First-principles data

When lanthanum hopping between interstitial positions in diamond-cubic Si (+3 charge state) is calculated with hybrid DFT (HSE06) (remark: At the highest saddle the closed shell isn't the lowest electronic state; If the spin changes on the way, to 2 unpaired electrons, the barrier in r2SCAN could be as low as 0.94 eV; If the spin changes on the way, to 2 unpaired electrons, the barrier in HSE06 could be as low as 1.17 eV), the migration energy (E_m) for three-dimensional transport is 1.31 eV.

When gallium hopping between interstitial positions in zinc-blende ZnSe (+3 charge state) is calculated with RPA+ on HSE06's orbitals (remark: this method missed its lab check), the migration energy barrier for 3D percolation is 2.00 eV.

We ran HSE06 on a learned potential's paths on silver hopping between interstitial positions in alpha-GaAgO2 (R-3m) (ion charge: 1, path: the easiest) and found that its migration energy barrier is 0.06 eV.

We ran hybrid DFT (HSE06) on V_Si-mediated N_Si diffusion in 4H-SiC (-2 charge state, unpaired electrons: 1) (remark: this method missed its lab check) and found that its diffusion barrier in the (0 0 1) plane is 6.17 eV.